Calculated properties

Q: What does HSE06 give for the O 1s core level of RuO4 [C2/c]?
A: The E$_B$ measured from E$_{VBM}$ is 527.09 eV.

Q: What does r2SCAN give for the magnesium zinc beryllium oxide MgZn$_2$BeO$_4$ [I-42m] (at 300 K)?
A: The median mean free path of heat-carrying phonons is 83 nm, the median group velocity of heat-carrying phonons is 3.6 km/s and the median phonon scattering time for heat-carrying modes is 20 ps.

Task: estimate the r2SCAN+U and HSE06 result for Ba2CoO4 [P21/c].
Answer: frequency of the most intense IR-active phonon 632 cm-1, maximum IR mode intensity 693 km/mol, total IR intensity 4011 km/mol and highest polar LO phonon frequency 737 cm-1

Q: What does r2SCAN give for F$_2$O$_{12}$Sr$_3$Ta$_4$ [R-3m] (remark: has imaginary modes)?
A: The ion-clamped dielectric constant is 4.17, the RI is 2.04, the double refraction is 0.062, the electronic zero-frequency reflectivity R(0) is 0.118, the α$_e$ is 36.2 Å³ per formula unit and the highest polar LO phonon frequency is 755 cm-1.

Task: estimate the HSE06 with spin–orbit coupling result for holes in BBrMg$_2$N$_2$ [C2/c].
Answer: 300 K Seebeck coefficient when doped to 1e+18 carriers per cubic centimeter 658 μV K⁻¹, 300 K Seebeck coefficient when doped to 1e+19 carriers per cubic centimeter 461 μV K⁻¹, 300 K Seebeck coefficient when doped to 1e+20 carriers per cubic centimeter 267 μV K⁻¹ and 300 K Seebeck coefficient when doped to 1e+21 carriers per cubic centimeter 101 μV K⁻¹

Q: What does r2SCAN give for omega-zirconium [P6/mmm]?
A: The combined compliance S11 + S12 (0 K) is 4.53 1/TPa, the elastic compliance constant s$_{13}$ at T = 0 K is -0.98 1/TPa and the elastic compliance constant s$_{33}$ at T = 0 K is 5.23 1/TPa.

Q: What does HSE06 give for KPr(SO4)2 [P-1]?
A: The ion-clamped dielectric constant is 2.66, the RI is 1.63, the double refraction is 0.073, the electronic zero-frequency reflectivity R(0) is 0.058 and the α$_e$ is 13.6 Å³ per formula unit.

Q: What does HSE06 give for the Al 2p3/2 core level of CaAl$_2$O$_4$ (calcium monoaluminate) [P2$_1$/c]?
A: The E$_B$ measured from E$_{VBM}$ is 70.24 eV.

Task: estimate the r2SCAN+U result for Ba2CrO4 [P21/c] (at 300 K).
Answer: wavenumber below which modes carry 50% of the heat in a polycrystal with 100 nm grains 47 cm-1 and wavenumber below which modes carry 90% of the heat in a polycrystal with 100 nm grains 342 cm-1

Task: estimate the r2SCAN result for the ytterbium nickel silicide YbNiSi$_2$ [Cmcm].
Answer: maximum phonon wavenumber 437 cm-1, mean phonon frequency 222 cm-1, Debye characteristic temperature from the first moment of the phonon spectrum 425 K, largest gap in the phonon spectrum 41 cm-1, zero-point energy (ZPE) 41.2 meV/atom and heat capacity per unit mass at constant volume and 298 K 0.310 J/(g K)

Q: What does r2SCAN give for the calcium thulium sulfide CaTm$_2$S$_4$ [Pnma] (at 300 K)?
A: The lattice thermal conductivity along the a axis is 3.0 W/(m K), the κ$_L$ along b is 5.3 W/(m K) and the c-axis lattice thermal conductivity is 2.6 W/(m K).

Task: estimate the r2SCAN and HSE06 result for LiO$_2$ (lithium superoxide) [Pbca].
Answer: frequency of the most intense IR-active phonon 396 cm-1, maximum IR mode intensity 223 km/mol, total IR intensity 638 km/mol and highest polar LO phonon frequency 568 cm-1